Calculated properties

Crystal  Case  Functional  Remark  Electric quadrupole coupling constant C_Q of the ²H nucleus [MHz]  Asymmetry parameter η of the electric field gradient tensor
a-InGaZnO (In:Ga:Zn = 2:3:1)  H atom (neighbours Ga at 1.62 Å (which has 3 O), In at 2.16 Å (5 O); nearest O at 2.69 and 2.78 Å) at an O vacancy holding two H (charge +2; as one H on metal and a hydroxyl; the missing O was bonded to 1 In, 2 Ga and 1 Zn; nearest metals Ga at 1.8 Å, Ga at 2.3 Å, In at 2.4 Å, Zn at 2.8 Å and Ga at 3.4 Å)  DFT (r2SCAN)  such values missed their lab check, which had only other elements; a learned potential made the glass  0.062  0.37
amorphous ternary oxide containing indium and zinc in a mole ratio of 1 to 3  H atom (neighbours Zn at 1.69 Å (which has 3 O), Zn at 1.81 Å (4 O); nearest O at 2.52 and 2.56 Å) at an O vacancy holding two H (charge 0; as two H on metals; the missing O was bonded to 1 In and 3 Zn; nearest metals In at 2.0 Å, Zn at 2.1 Å, Zn at 2.1 Å, Zn at 2.3 Å and In at 3.3 Å)  DFT (r2SCAN)  such values missed their lab check, which had only other elements; a learned potential made the glass; the sign means little, as η is near 1  -0.030  0.96